First-principles data

formula & symmetry & system & method & result \\
\hline
La$_{4}$O$_{4}$TeS & Cmmm, no. 65 & - & SevenNet-0 (machine-learned potential) & softest optical mode frequency at q = 0 (negative if unstable) -34.22 1/cm \\
LaNbS$_{4}$ & P2/c, no. 13 & - & DFT-PBEsol & softest optical mode frequency at q = 0 (negative if unstable) 61.51 1/cm \\
InCdGaF$_{6}$ & P312, no. 149 & +3.6% biaxial strain in the (0001) plane, other dimensions held & DFT-r2SCAN & softest optical mode frequency at q = 0 (negative if unstable) 31.23 1/cm; mean high-frequency relative permittivity 2.516; mean long-wavelength refractive index 1.586; double refraction (n$_{e}$ − n$_{o}$) -0.018 \\
ordered MgSe$_{0.5}$Te$_{0.5}$ & R3m, no. 160 & - & DFT-r2SCAN & softest optical mode frequency at q = 0 (negative if unstable) 50.13 1/cm \\
MgCd$_{2}$HgTe$_{4}$ & P$\bar{4}$2m, no. 111 & at 1 GPa & MACE-MPA-0 (machine-learned potential) & softest optical mode frequency at q = 0 (negative if unstable) 21.17 1/cm \\
PbBiVO5 & P-1 & at 10 GPa & DFT-PBEsol & softest optical mode frequency at q = 0 (negative if unstable) 54.35 1/cm; mean high-frequency relative permittivity 6.247; mean long-wavelength refractive index 2.499 \\
PdCu6Zn & P4/mmm & - & DFT-PBEsol & softest optical mode frequency at q = 0 (negative if unstable) 108.0 1/cm; ab-plane electron-phonon resistivity at 300 K 4.128 uOhm cm; phonon-limited electrical resistivity ρ$_{c}$ at 300 K 3.497 uOhm cm; electron-phonon coupling parameter 0.155; mean free path of electrons at 300 K 24.32 nm \\
LaYIr$_{4}$ & F$\bar{4}$3m, no. 216 & - & DFT-PBEsol & softest optical mode frequency at q = 0 (negative if unstable) 55.00 1/cm \\
FeSi-type RuSi & P213 & -3% uniaxial strain along [001] & rVV10 & softest optical mode frequency at q = 0 (negative if unstable) 151.7 1/cm \\
Ti6CuTe2 & P-62m & - & DFT-PBEsol & softest optical mode frequency at q = 0 (negative if unstable) 99.75 1/cm \\
LaCoAl$_{5}$ & P4/mmm, no. 123 & - & DFT-PBEsol & softest optical mode frequency at q = 0 (negative if unstable) 141.6 1/cm \\
Ta3GaC2 & P63/mmc & - & DFT-PBEsol & softest optical mode frequency at q = 0 (negative if unstable) 48.42 1/cm \\
HfAu2In & Fm-3m & - & DFT-PBEsol & softest optical mode frequency at q = 0 (negative if unstable) 85.75 1/cm; electron-phonon coupling parameter 0.458; mean free path of electrons at 300 K 7.317 nm \\
B$_{2}$NP & P$\bar{4}$m2, no. 115 & at 8 GPa & GFN1-xTB (tight binding) & softest optical mode frequency at q = 0 (negative if unstable) 387.0 1/cm \\
ordered In$_{0.5}$Al$_{0.5}$Sb & P$\bar{4}$m2, no. 115 & +1.6% biaxial strain in the (001) plane & DFT (LDA) & softest optical mode frequency at q = 0 (negative if unstable) 38.09 1/cm \\
ordered ZrS0.5Se0.5Te & P3m1 & +1.6% uniaxial deformation along [11-20], cell otherwise fixed & rVV10 & softest optical mode frequency at q = 0 (negative if unstable) 18.31 1/cm \\